DFT results

Crystal & Space group & Case & Method & Quadrupole coupling eQVzz/h of ¹⁷O [MHz] & Net spin on the atom (in its Voronoi cell) [electrons] \\
\hline
monoclinic HfO2 & P21/c & In on Hf's site next to Zr on Hf's site, charge 0, spin 1/2, about C1 symmetry, nucleus: O with 3 Hf at 2.09 to 2.15 Å and 1 O at 2.33 Å, 2.33 Å from the atom with the most spin & r2SCAN on HSE06 geometries & -4.70 & 0.306 \\